Simulation summary

Formula; System; Theory; Remark; Result
unsupported (211) nanosheet comprising 2 cationic layers of antipolar Pbca-Hf0.5Zr0.5O2; clean slab, Hf and Zr on alternating planes, indexed to a 10.0 × 5.2 × 5.1 Å bulk cell; r²SCAN+rVV10; "not checked against measurements; it may have no barrier to the lower form; only metastable"; "effective coordination number (ECoN) of cation layer 1 from the higher-vacuum-level surface 5.6; effective coordination number (ECoN) of cation layer 2 from the higher-vacuum-level surface 5.7"
a free-standing (112) film of 8 cation layers cut from tetragonal (P42/nmc) ZrO2; indexed on a 3.6 × 3.6 × 5.2 Å cell, at +3% biaxial strain, bare; r²SCAN+rVV10; "not checked against measurements; it may have no barrier to the lower form; only metastable"; "effective coordination number (ECN) in cation layer 1 from the surface, top and bottom averaged 4.8; effective coordination number (ECN) in cation layer 2 from the surface, top and bottom averaged 5.8; effective coordination number (ECN) in cation layer 3 from the surface, top and bottom averaged 6.6; effective coordination number (ECN) in cation layer 4 from the surface, top and bottom averaged 6.9"
Pca2_1 HfO2 (011) slab in vacuum (6 cation layers); without surface passivation, polar axis along [001]; r²SCAN+rVV10; "not checked against measurements; it may have no barrier to the lower form; only metastable"; "eff. coordination no., cation layer 1 from the positive-polarization side 4.6; eff. coordination no., cation layer 2 from the positive-polarization side 6.2; eff. coordination no., cation layer 3 from the positive-polarization side 6.4; eff. coordination no., cation layer 4 from the positive-polarization side 6.7; eff. coordination no., cation layer 5 from the positive-polarization side 6.3; eff. coordination no., cation layer 6 from the positive-polarization side 5.3"